DFT results

SrSiAs$_{2}$O$_{8}$, (100)-oriented film, about 12 Å thick (on the ordered crystal's own axes), with S for the outermost O by PBEsol => electron work function 6.70 eV
GaSF, substitutional I impurity at the S site in a sheet, 1 in 12 by AM05 (remark: doubtful) => electron work function 2.91 eV